* TaOs8C (Cmcm): r2SCAN formation enthalpy -0.02 eV per atom
* trigonal Hf1 Ru1 W1 (#156): r2SCAN formation enthalpy -0.42 eV per atom
* monoclinic O7 Ru1 Si2 (#14): r²SCAN+rVV10 formation enthalpy -2.15 eV per atom
* tetragonal Cu2 Ge2 Rh1 Si2 Ti2 (#129): r2SCAN formation enthalpy -0.48 eV per atom
* orthorhombic Ge4 Hf1 Mn1 Ni1 Zn2 (#38): r2SCAN formation enthalpy -0.26 eV per atom
* rhombohedral ordered W0.5Mo0.5Fe (#160): r2SCAN formation enthalpy 0.13 eV per atom
* Ni3Pd5Ag (I4mm): PBEsol formation enthalpy 0.02 eV per atom
* orthorhombic Ga2 O4 Se1 Ti1 (#72): r²SCAN+U+rVV10 formation enthalpy -2.24 eV per atom